Simulation summary

Q: What does MS-PBEl give for a (110)-oriented surface of Ca₂LaY intermetallic (P4mm, tetragonal) (10.5 Å thin film)?
A: The density of states within about 0.2 eV of the Fermi energy is 1.341 states/eV per atom.

Task: estimate the DFT-HSE06 result for a neutral Ti-on-Mo antisite (site 2 of 2) in Ti2SiMoC4 (P3m1) (48-atom cell).
Answer: density of states within about 0.4 eV of the Fermi energy 0.267 states/eV per atom

Task: estimate the r²SCAN+D3(BJ) result for an antimony atom occupying a copper lattice site (SbCu) in Pt₂CuAl intermetallic (P4/mmm, tetragonal) (1 out of 8).
Answer: substitution energy E_sub 1.59 eV

Q: What does DFT-r2SCAN give for a (010)-oriented surface of barium bismuth oxide (BaBi₂O₆) (Fddd, orthorhombic) (6.1 Å thin film)?
A: The E_surf is 0.79 J/m2.

Task: estimate the PET-OMAD-S (machine-learned potential) result for AgSnBi intermetallic (I4mm, tetragonal).
Answer: lowest Γ-point phonon frequency excluding acoustic modes (imaginary reported as negative) 23.19 cm^-1

Task: estimate the PET-OMat-S (machine-learned potential) result for a phosphorus atom occupying a sulfur lattice site (PS) in H1 Na1 S1 (R3m, rhombohedral) (1 out of 12).
Answer: substitution energy E_sub 2.51 eV

Q: What does r²SCAN+SOC give for a (110)-oriented surface of Sc₂RuBi intermetallic (P4/mmm, tetragonal) (6.9 Å thin film)?
A: The work function φ is 3.93 eV.

Task: estimate the r²SCAN+rVV10 result for the (001) surface of MgScNi (Cmcm) (9.4 Å film).
Answer: density of states within about 0.2 eV of the Fermi energy 0.802 states/eV per atom

Task: estimate the DFT-r2SCAN result for a (110)-oriented surface of niobium sulfide (Nb₅S₂) (I4/mmm, tetragonal) (4.7 Å thin film).
Answer: average nearest-neighbor distance 2.535 angstrom, extent of the slab's atomic coordinates along the surface normal 2.976 angstrom and minimum atomic pair distance r_min 2.503 angstrom

Q: What does DFT-PBEsol give for a (010)-oriented surface of hafnium zirconium nitride (HfZrN₂) (C2/m, monoclinic) (7.9 Å thin film)?
A: The E_surf is 2.85 J/m2.

Task: estimate the DFT-r2SCAN result for a neutral interstitial hydrogen atom (Hᵢ) in sodium rhodium fluoride (Na₂RhF₆) (P3̄1m, trigonal) (27 atoms/cell).
Answer: largest displacement of a host atom 0.414 angstrom

Q: What does DFT-PBEsol give for a (101̄0)-oriented surface of Ru₄Pt intermetallic (P6₃/mmc, hexagonal) (7.0 Å thin film)?
A: The E_surf is 2.96 J/m2.

Task: estimate the r²SCAN+D3(BJ)-ATM result for a (100)-oriented surface of Au₅Cu intermetallic (Cmmm, orthorhombic) (9.8 Å thin film).
Answer: E_surf 1.37 J/m2

Task: estimate the DFT-r2SCAN result for B4 C4 Li3 Na1 (P6̄m2, hexagonal).
Answer: crystal density 2.272 g/cm³, average nearest-neighbor distance 1.873 angstrom, a-axis lattice constant 5.519 angstrom, lattice constant c 3.742 angstrom, average nearest-neighbor distance around Na (CN = 18) 2.562 angstrom and average nearest-neighbor distance around Li (CN = 18) 2.557 angstrom

Task: estimate the DFT-PBEsol result for lanthanum titanium manganese boride (La₂TiMn₃B₄) (C222, orthorhombic).
Answer: average volume per atom 14.0 Å³ per atom

Q: What does DFT-r2SCAN give for a hafnium atom occupying a scandium lattice site (HfSc) in magnesium scandium bismuth oxide (Mg₂ScBiO₆) (R3, rhombohedral) (1 out of 7)?
A: The a-axis lattice constant is 5.307 angstrom, the lattice constant c is 14.27 angstrom, the mean distance between the dopant and its 6 nearest neighbours is 2.095 angstrom and the relative change in volume per atom is 0.677 %.

Q: What does DFT-HSE06 give for a chlorine atom occupying a tellurium lattice site (ClTe) (next to 2 Be and 2 Zn) in beryllium zinc telluride (BeZn₃Te₄) (P4̄m2, tetragonal) (1 out of 16)?
A: The calculated largest gap near E_F is 1.943 eV and the calculated E_gap (HOMO-LUMO) is 0.000 eV.

Q: What does mBEEF give for a (100)-oriented surface of Fe₂Pt₃ intermetallic (Fdd2, orthorhombic) (9.2 Å thin film)?
A: The work function φ is 5.37 eV.

Q: What does DFT-HSE06 give for V₈Mo₄Cr intermetallic (C2/m, monoclinic)?
A: The density of states within about 0.4 eV of the Fermi energy is 0.845 states/eV per atom.

Task: estimate the HSE12 result for Ge1 Sc2 Se4 (R3m, rhombohedral).
Answer: calculated largest gap near E_F 0.577 eV and calculated E_gap (HOMO-LUMO) 0.577 eV

Task: estimate the DFT-HSE06 result for neutral antisite iridium on the magnesium sublattice (IrMg) (next to 1 Cu, 2 Ir, 5 La and 4 Mg) in Mg₄La₂IrCu intermetallic (Amm2, orthorhombic) (24 atoms/cell).
Answer: density of states within about 0.4 eV of the Fermi energy 0.489 states/eV per atom

In experiments on ZnTiO3 (R-3), the band gap is 3.06 eV.
Task: estimate the HISS result for ecandrewsite (ZnTiO₃).
Answer: calculated largest gap near E_F 5.678 eV and calculated E_gap (HOMO-LUMO) 5.678 eV

Task: estimate the DFT-PBEsol result for the (10-10) surface of NaClF2 (R-3m) (5.4 Å film).
Answer: average nearest-neighbor distance 1.927 angstrom, extent of the slab's atomic coordinates along the surface normal 6.110 angstrom and minimum atomic pair distance r_min 1.747 angstrom

Task: estimate the DFT-HSE06 result for a neutral zirconium-site vacancy (VZr) (site 3 of 3) in hafnium zirconium niobium nitride (HfZr₃NbN₅) (R3m, rhombohedral) (30 atoms/cell).
Answer: density of states within about 0.4 eV of the Fermi energy 0.268 states/eV per atom